Computed values

Q: What does r2SCAN+rVV10 give for bis(ethylcyclopentadienyl)ruthenium adsorbed on a full inhibitor layer of phenol (bound by phenol → C6H5O* + H*; 1.7 per nm²), less one molecule per cell, on amorphous Si3N4 with 4.3 NH2 and 4.3 NH per nm² (1.16 nm² cell) (remark: one patch of a glass that a learned potential made; the slab has a lower form)?
A: The shortest adsorbate–surface C–H distance (C of the adsorbate, H of the surface) is 2.27 angstrom, the z-position of the precursor Ru relative to the top heavy atom of the undisturbed layer is -1.5 angstrom and the adsorbate net charge from Bader analysis is -0.01 e.

Task: estimate the r2SCAN+rVV10 result for bis(cyclopentadienyl)nickel adsorbed on amorphous SiO₂ surface bearing 4.1 OH groups per nm² (A = 1.45 nm² per cell) (remark: one patch of a glass that a learned potential made; the slab has a lower form).
Answer: shortest adsorbate–surface C–H distance (C of the adsorbate, H of the surface) 2.17 angstrom and adsorbate net charge from Bader analysis 0.05 e

Q: What does r2SCAN+rVV10 give for bis(cyclopentadienyl)cobalt adsorbed on amorphous HfO₂ surface bearing 6.7 OH groups per nm² (A = 1.19 nm² per cell) (remark: one patch of a glass that a learned potential made)?
A: The shortest adsorbate–surface C–H distance (C of the adsorbate, H of the surface) is 2.30 angstrom and the adsorbate net charge from Bader analysis is 0.00 e.